Crystal & Space group & Functional & Remark & Result & expt. \\
\hline
C12H6N4 & P21/c & hybrid DFT (HSE06) & - & calculated least direct gap 4.27 eV; calculated band gap with spin-orbit coupling 4.14 eV & - \\
Sr2MnAsO6 & I4/m & hybrid DFT (HSE06) & - & calculated least direct gap 2.57 eV & - \\
TbCuS2 & P21/c & DFT (r2SCAN) & 4f levels left out & calculated least direct gap 1.49 eV & - \\
Ba2ZnSi2O7 & C2/c & GW (G0W0 from r2SCAN) & - & calculated least direct gap 7.18 eV; quasiparticle weight at valence top 0.79; quasiparticle weight at conduction bottom 0.86; calculated band gap with spin-orbit coupling 7.01 eV; calculated least direct gap with spin-orbit coupling 7.18 eV & - \\
CoTiF6 & C2/m & hybrid DFT (HSE06) & - & calculated least direct gap 3.92 eV & - \\
C20H18N4O12S2 & P-1 & hybrid DFT (HSE06) & - & calculated least direct gap 3.46 eV; calculated band gap with spin-orbit coupling 3.46 eV & - \\
C6H10N3O11P2Tb & C2/c & hybrid DFT (HSE06) & 4f levels left out & calculated least direct gap 4.94 eV & - \\
Cs2BaNb2O7 & C2/m & hybrid DFT (HSE06) & - & calculated least direct gap 3.89 eV; calculated band gap with spin-orbit coupling 3.41 eV & - \\
BaSr2WN4 & Pbca & hybrid DFT (HSE06) & - & calculated least direct gap 3.38 eV; calculated band gap with spin-orbit coupling 3.38 eV; calculated least direct gap with spin-orbit coupling 3.38 eV & - \\
BaSrAuP & F-43m & hybrid DFT (HSE06) & - & calculated least direct gap 1.33 eV; calculated band gap with spin-orbit coupling 0.91 eV; calculated least direct gap with spin-orbit coupling 1.27 eV & - \\
Cs2PbNiBr6 & Fm-3m & hybrid DFT (HSE06) & - & calculated least direct gap 2.83 eV; calculated band gap with spin-orbit coupling 2.55 eV & - \\
ordered Mg0.5Zn0.5S & Cm & hybrid DFT (HSE06) & - & calculated least direct gap 3.87 eV; calculated band gap with spin-orbit coupling 3.85 eV & - \\
LiMn2SbO6 & R3 & hybrid DFT (HSE06) & - & calculated least direct gap 2.04 eV; calculated band gap with spin-orbit coupling 1.89 eV & - \\
C11H7ClO3 & P-1 & hybrid DFT (HSE06) & - & calculated least direct gap 3.13 eV; calculated band gap with spin-orbit coupling 3.13 eV & - \\
C20H16N2O & P-1 & hybrid DFT (HSE06) & - & calculated least direct gap 3.84 eV; calculated band gap with spin-orbit coupling 3.80 eV & - \\
K2Li2CdF6 & C2/m & hybrid DFT (HSE06) & - & calculated least direct gap 6.99 eV; calculated band gap with spin-orbit coupling 6.99 eV & - \\
Rb3Mg2NpS6 & C2/m & hybrid DFT (HSE06) & - & calculated least direct gap 2.03 eV & - \\
10H-ZnS & P63mc & GW (G0W0 from r2SCAN) & - & calculated least direct gap 3.68 eV; quasiparticle weight at valence top 0.78; quasiparticle weight at conduction bottom 0.82; calculated band gap with spin-orbit coupling 3.66 eV; calculated least direct gap with spin-orbit coupling 3.66 eV & ZnS (zinc blende, F-43m): band gap 3.68 eV (direct, bulk); ZnS (β, zincblende, F-43m): band gap 3.84 eV \\
Fr2AsCl5 & I4mm & hybrid DFT (HSE06) & - & calculated least direct gap 4.32 eV; calculated band gap with spin-orbit coupling 4.07 eV; calculated least direct gap with spin-orbit coupling 4.31 eV & - \\
RbPbTbCl6 & P-31c & hybrid DFT (HSE06) & 4f levels left out & calculated least direct gap 5.75 eV & - \\
CuIrS2 & R-3m & hybrid DFT (HSE06) & - & calculated least direct gap 2.31 eV; calculated band gap with spin-orbit coupling 2.04 eV; calculated least direct gap with spin-orbit coupling 2.30 eV & - \\
C9H7BrCl3N3 & P21 & hybrid DFT (HSE06) & - & calculated least direct gap 3.09 eV; calculated band gap with spin-orbit coupling 3.09 eV & - \\
CsRbHfSe3 & C2/c & hybrid DFT (HSE06) & - & calculated least direct gap 2.80 eV; calculated band gap with spin-orbit coupling 2.58 eV; calculated least direct gap with spin-orbit coupling 2.79 eV & - \\
NaLi2RhCl6 & R3 & DFT (r2SCAN) & - & calculated least direct gap 2.13 eV & - \\